Calculated properties

GGA-PBEsol run on InBN2 in P3m1 (remark: doubtful) finished: mean clamped-ion dielectric constant = 8.620, long-wavelength index of refraction (isotropic average) = 2.936
GGA-PBE run on ordered Mg0.5Zn0.5Se0.25Te0.75 in Pmm2 (remark: doubtful) finished: mean clamped-ion dielectric constant = 6.888